Simulation summary

According to r²SCAN on HSE06 geometries, interstitial Ti in 4H-SiC [P63mc] (4H polytype, charge +2, spin 1, about C3v symmetry, nucleus: C with 4 Si at 1.87 to 2.05 Å and 1 Ti at 2.09 Å, 2.09 Å from the atom with the most spin, mean of 3 alike) (remark: in a test radical the isotropic part was over 25% off the all-electron value) has a ¹³C isotropic hyperfine parameter a_iso of 0.69 MHz and a dipolar ¹³C hyperfine coupling constant T (A∥ = a_iso + 2T) of -1.52 MHz.